First-principles data

Experiment gives AgAlO2 (orthorhombic β, Pna21) a band gap of 2.95 eV.
Q: What does LDA give for 2H delafossite silver aluminum oxide?
A: The calculated band gap is 1.50 eV.

Q: What does r2SCAN+rVV10 give for D022-MgAl3 (I4/mmm)?
A: The density of states within about 0.2 eV of the Fermi level is 0.356 states/eV per atom and the mean Fermi velocity is 12.82 10⁵ m/s.

Task: estimate the PET-OMat-S (machine-learned potential) result for BeZnSnPbSb4 (I-4).
Answer: volume 31.3 Å³ per atom

Measurements on BaF2 (Fm-3m) find a bulk modulus of 58.1 GPa (adiabatic).
Q: What does PET-OMAD-S (machine-learned potential) give for cubic barium fluoride (Fm-3m) (started as C2/m)?
A: The bulk modulus is 64 GPa.

Q: What does LDA (VWN) give for ZrSnSe4 (P2/m)?
A: The density of states within about 0.4 eV of the Fermi level is 0.320 states/eV per atom.

Task: estimate the r2SCAN result for SrAl3Si (I4mm).
Answer: lattice constant a 4.485 Å, lattice constant c 10.56 Å, density 3.075 g/cm³ and mean distance to the nearest neighbour 2.743 Å

Q: What does PBEsol give for ScInCu2O4 (P-6m2) (2 + 2 superlattice)?
A: The mean lattice thermal conductivity at 300 K is 15.60 W/(m K), the lattice thermal conductivity across the c axis at 300 K is 15.10 W/(m K), the lattice thermal conductivity along the c axis at 300 K is 16.58 W/(m K) and the mean lattice thermal conductivity at 300 K with a single isotope of each element is 15.83 W/(m K).

Q: What does r2SCAN give for ZrCoBi (F-43m) (-2% uniaxial strain along [110])?
A: The density is 10.17 g/cm³, the mean distance to the nearest neighbour is 2.646 Å, the shortest distance from Zr to its first shell of neighbours is 2.640 Å, the longest distance from Zr to its first shell of neighbours is 2.702 Å and the mean transverse strain is 0.614 %.

Q: What does PBEsol give for HfRu2As2 (I4/mmm) (on the lattice of HfRu2P2) (remark: without LO-TO splitting)?
A: The highest zone-center phonon frequency is 456 cm⁻¹.

Task: estimate the LDA result for cubic barium disilicide.
Answer: lowest optical phonon at the zone centre (negative if imaginary) 55.65 cm⁻¹

Task: estimate the r2SCAN result for Tc2As3P5 (P1).
Answer: hole mass (harmonic mean over directions) 0.482 m_e

Task: estimate the r2SCAN result for NiZnGa (Pmmm).
Answer: volume 14.8 Å³ per atom